W3Mo5 [Im-3m, no. 229] by DFT-PBEsol -> D(E) averaged from about 0.2 eV below to about 0.2 eV above EF 0.560 states/eV per atom, Voigt–Reuss–Hill shear modulus 138.7 GPa, modulus of elasticity (Hill average) 360.2 GPa, C11 521.7 GPa, C12 186.9 GPa, C44 122.2 GPa
MnPd2 [Immm] by DFT-PBEsol (remark: not the ground state) -> D(E) averaged from about 0.2 eV below to about 0.2 eV above EF 0.817 states/eV per atom, average Fermi velocity 3.844 10⁵ m/s, electron spin polarization in an energy window around EF 7.72 %, Voigt–Reuss–Hill shear modulus 46.07 GPa, modulus of elasticity (Hill average) 125.8 GPa, maximum local spin moment 3.857 μ_B; vs measured: MnPd2 (orthorhombic, Pnma): ordered moment 4 μB (powder, for Mn, sample with 32 at% Mn, neutron diffraction)
LuCo3B2 [P6/mmm, no. 191] by WC -> D(E) averaged from about 0.2 eV below to about 0.2 eV above EF 0.551 states/eV per atom
Cu5InTe [P4/mmm] by DFT-HSE06 -> D(E) averaged from about 0.2 eV below to about 0.2 eV above EF 0.183 states/eV per atom